DFT results

r2SCAN gives Y8Ge5Sb (I-4) a mean atomic volume of 25 Å3/atom.